Computed values

| Formula | Space group | Case | Method | Remark | Result |
|---|---|---|---|---|---|
| monoclinic Ga2TeS | C2/m, No. 12 | - | PET-OMAD-S+D3(BJ) (machine-learned potential) | without LO-TO splitting | top zone-centre optical mode 334 1/cm |
| rhombohedral HfTi4Al2C3 | R-3m, No. 166 | - | PBEsol | - | mean density of states in a window of roughly ±0.4 eV centred on E_F 0.343 states/eV per atom |
| tetragonal Ti2VSi2 | P4/mbm, No. 127 | (100) surface, 9.6-Å-thick slab | PBEsol | - | mean density of states in a window of roughly ±0.2 eV centred on E_F 0.775 states/eV per atom; spin polarization near E_F -9.24 %; largest local magnetic moment (spin contribution) 0.974 Bohr magnetons |
| orthorhombic Mo3GeSi5 | Imm2, No. 44 | (010) surface, 9.6-Å-thick slab | r2SCAN | - | mean density of states in a window of roughly ±0.2 eV centred on E_F 0.491 states/eV per atom |